gas-phase dissociation Rh(hfac)(cod) → Rh(cod) + hfac, cod: 1,5-cyclooctadiene, hfac: hexafluoroacetylacetonato
functional: PBE0-D3(BJ)//ωB97X-D3(BJ)
remark: not checked against measurements
D_0: 4.65 eV

SiHCH₂CHCH₂* → CH₂CHCH₂* + SiH* over Ni-terminated δ-Ni₂Si (100) (b < a < c)
functional: RPBE//rev-vdW-DF2
activation barrier relative to the adsorbed reactant: 0.72 eV